Simulation summary

* aqueous species TeO2(OH)4²⁻, octahedral, singlet: B3LYP-D4/C-PCM with 12 explicit outer waters average Te–O(oxo) bond length 1.901 Å, average Te–OH bond length 2.018 Å, mean H-bond count with outer waters (solute as donor) 3.5, average number of H-bonds accepted from outer-shell waters 10